Simulation summary

compound & space group & method & result \\
\hline
CoAsTe & Pmn2$_1$ & DFT (r2SCAN) & plasma frequency ω$_p$ 1.70 eV; rms Fermi velocity ⟨v_F²⟩^(1/2) 3.60 ×10⁵ m/s; interconnect figure of merit ρλ 66.3 ×10⁻¹⁶ Ω m²; minimum plasma frequency 1.42 eV; highest plasma frequency ω$_p$ in any direction 2.00 eV; ρλ product along the best axis 53.2 ×10⁻¹⁶ Ω m² \\
HgCa$_2$O$_2$Cl$_2$ & C2/m & DFT (r2SCAN) & energy separation between the two highest valence bands 0.00 eV \\